DFT results

| crystal | method | remark | result |
|---|---|---|---|
| amorphous Co79Fe11Y10 | r²SCAN | a learned potential made the glass | mass per unit volume 7.96 g/cc |
| amorphous Si80B20 oxynitride with 29% N | r2SCAN+rVV10 | a learned potential made the glass | longitudinal speed of sound 6.88 km s⁻¹; transverse acoustic velocity 4.01 km s⁻¹ |